Within DFT-LDA, the Ni_Co defect in Zr3Co4Ge4 in No. 12 (1 out of 12) is found to have a density of states within about 0.4 eV of the Fermi energy of 0.743 states/eV per atom.
The Bi_Sb defect (site 4 of 4) in Ga3Al5As4Sb4 in No. 160 (1 out of 12) was studied in r2SCAN meta-GGA, where its energy of substitution equals 0.68 eV.
Within vdW-DF3-opt2, the Ge_In defect (next to 3 As and 1 P) in In2Ga3P2As3 in No. 8 (1 out of 6) (remark: doubtful: it includes the strain energy of another functional's geometry) is found to have an energy of substitution of 0.63 eV.
The Mn_Nb defect in Nb2CuC MAX phase (1 out of 16) was studied in DFT (PBEsol), where its density of states within about 0.4 eV of the Fermi energy equals 0.641 states/eV per atom.
Within PBEsol+U, the In_Mg defect in MgV2O6 in No. 15 (1 out of 4) is found to have a cell spin magnetic moment of 1 μB and a largest on-site spin moment of 0.319 μB.
a MoRh3Zn2(101) slab in No. 123 (film thickness 10.9 Å) was studied in DFT-LDA, where its density of states within about 0.2 eV of the Fermi energy equals 0.741 states/eV per atom.
The V_Pt⁰ defect (site 3 of 5) in PtSeTe in No. 156 (supercell size: 45 atoms) was studied in r2SCAN+D3(BJ), where its average outward displacement of the defect's nearest neighbors equals -0.022 angstrom and its displacement d_max of the most displaced host atom equals 0.132 angstrom.
The V_Al⁰ defect (11-fold site) in Ir2CoAl4 in No. 166 (supercell size: 28 atoms) was studied in PBEsol+DMFT, where its largest long-lived d-shell local moment in the paramagnetic state equals 0.431 μB and its maximum equal-time d-shell moment equals 1.425 μB.
Within PET-MAD-S 1.6+D3(BJ) (machine-learned potential), AlZn5SeTe5 in P1 (far pair) is found to have a pair interaction energy E_int (negative values indicate attraction) of 0.840 eV.
The V_Co⁰ defect (next to 8 Co and 4 Ir) in TiIrCo6 in No. 123 (supercell size: 32 atoms) was studied in r2SCAN meta-GGA (remark: doubtful), where its density of states within about 0.4 eV of the Fermi energy equals 0.832 states/eV per atom, its spin polarization near the Fermi level equals -56.11 %, its cell spin magnetic moment equals 38.37 μB and its largest on-site spin moment equals 1.944 μB.
The (001) surface of mcbirneyite (Cu3V2O8) (film thickness 12.1 Å) was studied in DFT (PBEsol) (remark: doubtful), where its E_surf equals 0.40 J/m2.
Within OFR2, HfSi in No. 15 is found to have a density of states within about 0.4 eV of the Fermi energy of 0.301 states/eV per atom.